First-principles data

LDA run on ScTeCl, two-dimensional structure, +2.4% in-plane uniaxial strain perpendicular to the shortest lattice vector finished: in-plane transverse strain = -0.816 %
PBE run on SnMoSe4, two-dimensional structure, +2.4% in-plane uniaxial strain perpendicular to the shortest lattice vector finished: in-plane transverse strain = -0.882 %
PBEsol run on Hf2ZrTi2S10, two-dimensional structure, +0.5% in-plane uniaxial strain perpendicular to the shortest lattice vector finished: in-plane transverse strain = -0.100 %
r2SCAN run on Sn2ZrPtS4Se4, two-dimensional structure, +3% in-plane uniaxial strain perpendicular to the shortest lattice vector finished: in-plane transverse strain = -0.775 %
PBEsol run on TaWS3Se, two-dimensional structure, -2% in-plane uniaxial strain perpendicular to the shortest lattice vector finished: in-plane transverse strain = 0.530 %
PBEsol run on Mo2ReS5Se, two-dimensional structure, uniaxial strain ε_xx = -2%, x ∥ shortest lattice vector finished: in-plane transverse strain = 0.391 %
PBE run on BiIn2SbTe6, two-dimensional structure, uniaxial strain ε_xx = -2%, x ∥ shortest lattice vector finished: in-plane transverse strain = 0.675 %
PBE run on WTiMoS6, sheet, -0.5% uniaxial strain in its plane, at right angles to a shortest lattice vector finished: in-plane transverse strain = 0.116 %